{"compound": "InGaZnO4 in a low-density amorphous state at 5.53 g/cm³", "system": "Zn atom (neighbours O at 1.93, 1.96, 1.97 and 2.09 Å; nearest metal In at 3.00 Å; 2.29 Å from the defect) at interstitial H (charge +1; as a hydroxyl; nearest metals Zn at 2.3 Å, Ga at 2.4 Å, Zn at 2.8 Å, Zn at 2.9 Å and Zn at 3.1 Å)", "method": "r²SCAN ΔSCF", "remark": "not checked against measurements; a learned potential made the glass; without the cell's charged background, about 0.2 eV higher per unit of positive charge", "ΔBE(Zn 2p) relative to the Zn mean in the defect-free film [eV]": 0.44}
{"compound": "quartz (silicon dioxide)", "space_group": "P3221", "system": "Mg–H defect pair (Mg_Si–H_i), overall spin moment 1 μB when the defect charge is -2, 0 μB when it is -3", "method": "r²SCAN", "remark": "one charge is never the lowest (negative U); the pair isn't bound at some charges; an unsure charge correction; one vibration describes it poorly; such values missed their lab check", "SHR in charge state -2, from the geometry of charge state -3": 73, "accepting-mode phonon energy ħΩ for charge state -2, along the -2/-3 configuration coordinate [meV]": 33, "SHR in charge state -3, from the geometry of charge state -2": 45, "accepting-mode phonon energy ħΩ for charge state -3, along the -2/-3 configuration coordinate [meV]": 62, "full width at half maximum of the emission band at 0 K for hole capture at charge -3 [eV]": 0.54}